{"formula": "N in place of O at the 180° domain wall on (010) in polar orthorhombic (Pca21) HfO2", "case": "with the tetragonal pattern kept and the polar layers in register, charge -1, defect at (0.25, 0.75, 0.25) of the non-polar parent's cell, 3-fold O site, one defect per 53 Å² of wall", "xc": "r2SCAN+rVV10", "smallest N bond length, most stable domain-wall configuration [Å]": 2.05, "net Bader charge of N at its preferred position at the wall [e]": -1.77, "min. N bond length (preferred domain) [Å]": 1.99, "net Bader charge of N in the lower-energy domain [e]": -1.70}